Calculated properties

PtFeMg4La2 [Amm2, orthorhombic]; r2SCAN; enthalpy of formation -0.32 eV per atom
YDyRb2S4 [P2/m, monoclinic]; r2SCAN+rVV10; enthalpy of formation -2.18 eV per atom
Na2Mg2P3O9N [P213]; r2SCAN; enthalpy of formation -2.51 eV per atom
AlAu3Zr2 [Fmmm, orthorhombic]; r2SCAN; enthalpy of formation -0.63 eV per atom
AuLiCl4 [C2/c, monoclinic]; r2SCAN+rVV10; enthalpy of formation -1.05 eV per atom
Ga3Nb12Ge [Pmmm, orthorhombic]; r2SCAN; enthalpy of formation -0.26 eV per atom
VP2Se6 [R3, rhombohedral]; r2SCAN+rVV10; enthalpy of formation -0.34 eV per atom
Zn2PbCs2Te4 [C2/m, monoclinic]; r2SCAN+rVV10; enthalpy of formation -0.83 eV per atom